orthorhombic ordered Hf0.5Zr0.5O2 [Cmmm] / BEEF-vdW / volume 13.0 Å³ per atom